- KSnH in P2₁/m, monoclinic: r²SCAN + spin-orbit coupling valence-band spin-splitting energy 0.00 meV, valence-band spin-splitting coefficient α 0.00 eV Å, energy separation of the spin-split conduction bands 0.00 meV, linear spin-splitting coefficient of the conduction band 0.00 eV Å
- Cs₂PbGeCl₆ in Fm3̄m, cubic: r²SCAN + spin-orbit coupling valence-band spin-splitting energy 0.00 meV, valence-band spin-splitting coefficient α 0.00 eV Å, conduction-band split-off energy 1.05 eV, energy separation of the spin-split conduction bands 0.00 meV, linear spin-splitting coefficient of the conduction band 0.00 eV Å
- CsK2ScF6 in P21/c: r²SCAN + spin-orbit coupling valence-band spin-splitting energy 0.00 meV, valence-band spin-splitting coefficient α 0.00 eV Å, energy separation of the spin-split conduction bands 0.00 meV, linear spin-splitting coefficient of the conduction band 0.00 eV Å
- C₁₁H₁₀BrF₃N₂O₃S in P1̄, triclinic: r²SCAN + spin-orbit coupling valence-band spin-splitting energy 0.00 meV, valence-band spin-splitting coefficient α 0.00 eV Å, energy separation of the spin-split conduction bands 0.00 meV, linear spin-splitting coefficient of the conduction band 0.00 eV Å
- Na₅PS₄F₂ in Amm2, orthorhombic: r²SCAN + spin-orbit coupling valence-band spin-splitting energy 0.00 meV, energy separation of the spin-split conduction bands 0.00 meV
- KTi₂V₃O₁₂ in R3̄c, rhombohedral: r²SCAN + spin-orbit coupling valence-band spin-splitting energy 0.00 meV, valence-band spin-splitting coefficient α 0.00 eV Å, energy separation of the spin-split conduction bands 0.00 meV, linear spin-splitting coefficient of the conduction band 0.00 eV Å
- Rb3Ca2PbF9 in P-3m1: r²SCAN + spin-orbit coupling valence-band spin-splitting energy 0.00 meV, valence-band spin-splitting coefficient α 0.00 eV Å, energy separation of the spin-split conduction bands 0.00 meV, linear spin-splitting coefficient of the conduction band 0.00 eV Å
- ilmenite-type magnesium metastannate in R3̄, rhombohedral: r²SCAN + spin-orbit coupling valence-band spin-splitting energy 0.00 meV, valence-band spin-splitting coefficient α 0.00 eV Å, energy separation of the spin-split conduction bands 0.00 meV, linear spin-splitting coefficient of the conduction band 0.00 eV Å